Simulation summary

According to PET-MAD-S 1.6 (machine-learned potential), YScGaN3 in P3m1 (remark: without LO-TO splitting) has an ω_max(Γ) of 665 1/cm.

At the PET-OMAD-S (machine-learned potential) level, NiSi2 in Fm-3m (at 2 gigapascals) (remark: without LO-TO splitting) shows an ω_max(Γ) of 324 1/cm.

According to GGA-PBEsol, CsCl-type LuZn (remark: without LO-TO splitting) has an ω_max(Γ) of 144 1/cm.

At the GGA-PBEsol level, half-Heusler ScNiSb in F-43m (remark: without LO-TO splitting) shows an ω_max(Γ) of 247 1/cm.